Calculated properties

With r²SCAN+U, we obtain for orthorhombic CaVSb2O8 (space group Cmmm) a nearest-neighbour V–O distance of 1.89 Å, a nearest-neighbour Sb–O distance of 1.95 Å and a nearest-neighbour Ca–O distance of 2.23 Å. With r²SCAN+rVV10, we obtain for C15H18N2O5 (space group P-1) a mean C Bader volume of 9.5 Å³, a mean H Bader volume of 4.6 Å³, a mean O Bader volume of 17.6 Å³ and a mean N Bader volume of 14.3 Å³. With r²SCAN, we obtain for Th3N4 (space group R-3m) an electron DOS effective mass of 3.2 mₑ, an electron effective density of states (Nc) at 300 K of 1.4e+20 cm^-3, an energy separation between the two lowest conduction bands of 1.03 eV, an effective mass (holes) of 1.1 mₑ, a hole density-of-states effective mass of 3.6 mₑ and an effective valence band density of states (300 K) of 1.7e+20 cm^-3. With r²SCAN, we obtain for orthorhombic Zr2CuAl5 intermetallic (space group Pbam) a nearest-neighbour Cu–Al distance of 2.77 Å and a nearest-neighbour Zr–Al distance of 2.83 Å. With r²SCAN+rVV10, we obtain for Li2SnBr4 (space group C2/m) a ΔE_hull of 47 meV atom⁻¹, a cohesive energy per atom of 3.11 eV atom⁻¹, a mass density of 3.91 g/cm3 and an energy of formation including the spin-orbit interaction of -1.295 eV atom⁻¹. With r²SCAN+rVV10, we obtain for monoclinic C4H14Na2O9S4 (space group Pc) an average QTAIM charge of Na of 0.90 e, an average QTAIM charge of H of 0.31 e, an average QTAIM charge of C of -0.12 e, an average QTAIM charge of O of -1.37 e and an average QTAIM charge of S of 1.67 e. Calculations on monoclinic CaY5Bi6 intermetallic (space group C2/m) with r²SCAN+rVV10 yield a PDOS(EF) of calcium 3d orbitals per eV per atom of Ca of 0.11, a PDOS(EF) of yttrium 4d orbitals per eV per atom of Y of 0.13, a PDOS(EF) of bismuth 6s orbitals per eV per atom of Bi of 0.002 and a PDOS(EF) of bismuth 6p orbitals per eV per atom of Bi of 0.27. Calculations on cubic ZrPtZnIn intermetallic (space group F-43m) with r²SCAN yield a mean Zr Bader volume of 14.1 Å³, a mean Pt Bader volume of 24.0 Å³, a mean Zn Bader volume of 15.8 Å³ and a mean In Bader volume of 17.7 Å³. With r²SCAN, we obtain for tetragonal PdPt9In2 intermetallic (space group P4/mmm) a density of states at the Fermi level with spin-orbit coupling of 0.93 per eV per atom. With r²SCAN+rVV10, we obtain for monoclinic calcium indium telluride (CaIn6Te10) (space group C2) a principal component of the electric field gradient at the calcium site of -0.85 ×10²¹ V/m², a η of the EFG at Ca of 0.41, a Ca quadrupolar coupling magnitude of 0.839 MHz and a maximum calcium nuclear quadrupole resonance (NQR) frequency of 0.177 MHz. Calculations on triclinic C11H9BrCl2O2 (space group P-1) with r²SCAN+rVV10 yield a mean C Bader volume of 9.5 Å³, a mean H Bader volume of 5.9 Å³, a mean O Bader volume of 15.9 Å³, a mean Br Bader volume of 36.1 Å³ and a mean Cl Bader volume of 29.4 Å³. With r²SCAN, we obtain for tetragonal RhIr3Al4 intermetallic (space group I4/mmm) a σ_abs/V for a small spherical nanoparticle in water at λ = 400–700 nm of 16 μm²/μm³ and a σ_abs/V for a small spherical nanoparticle in water at λ = 700–1350 nm of 6.4 μm²/μm³.